Compound  Space group  Case  Method  Result
Ti3AlN4  R-3m  -  r2SCAN meta-GGA  volumetric mass density 5.104 g/cm³; mean nearest-neighbour distance 2.069 Å; unit-cell parameter a 2.956 Å; lattice parameter c 29.22 Å; average Ti-site bond length (6 nearest neighbors) 2.115 Å
In2TlScCl6  Fm-3m  under 8 GPa pressure  SevenNet-0 (machine-learned potential)  mean atomic volume 25.9 A^3/atom
MgLuIn3Tl3  P-4m2  -  PET-OMat-S (machine-learned potential)  minimum optical phonon frequency ω_min at the Γ point (imaginary modes negative) 36.15 cm-1
CdZnS2  P3m1  +3% biaxial strain parallel to (0001)  DFT (PBE)  strain along the (0001) plane normal -2.033 %